Simulation summary

At the rVV10 level, MoSnTe4 (P3m1) shows a density of 6.671 g/cm³ and a mean distance from the Mo site to its 6 nearest neighbours of 2.825 Å. According to SevenNet-0 (machine-learned potential), InO<sub>6</sub>Sc<sub>3</sub> (Cm) has a volume of 12.7 Å³/atom. At the PBE level, Cu3Au-type InPt<sub>3</sub> shows a resistivity times mean free path, ρλ (mean over directions) of 9.797 10⁻¹⁶ Ω m², a Poisson's ratio (Hill average) of 0.352, a longitudinal speed of sound in a polycrystal of 4.023 km/s, a transverse speed of sound in a polycrystal of 1.921 km/s and an elastic Debye temperature of 252.2 K. As measured, InPt3 (Pm-3m) has a Debye temperature of 272 K (Cu3Au type, calorimetric, extrapolated to 0 K). According to MACE-MPA-0 (machine-learned potential), YSc2In2N5 (Imm2) has a shear modulus (Hill average) of 107.9 GPa, a Young's modulus (Hill average) of 268.4 GPa, a Poisson's ratio (Hill average) of 0.243, a longitudinal speed of sound in a polycrystal of 7.146 km/s, a transverse speed of sound in a polycrystal of 4.162 km/s and an elastic Debye temperature of 588.4 K. According to PBE, O<sub>2</sub>PbSTi (Amm2) has a volume of 16.4 Å³/atom. At the PBEsol level, ordered Si<sub>2.5</sub>Ge<sub>0.5</sub>C<sub>2</sub> (P3m1) (at 4 GPa) shows a volume of 11.9 Å³/atom. According to PBE, WC-type NbN (P-6m2) has a lowest optical phonon at the zone centre (negative if imaginary) of 505.1 cm⁻¹. According to PBEsol, N<sub>2</sub>TiW (P-6m2) has a density of states within about 0.2 eV of the Fermi level of 0.226 states/eV per atom, a mean Fermi velocity of 2.380 10⁵ m/s, a Drude plasma energy (mean over directions) of 1.952 eV, a Drude plasma energy (in the basal plane) of 2.221 eV, a Drude plasma energy (along c) of 1.252 eV and a resistivity times mean free path, ρλ (mean over directions) of 34.58 10⁻¹⁶ Ω m².